formula; case; theory; remark; d_min(S_ads-Ti_surf) [Å]
H2S on bare TiN(111) (Ti termination); coverage 1.08 per nm², intact; vdW-DF2; at best metastable, as a reacted form is lower in r2SCAN+rVV10; 2.52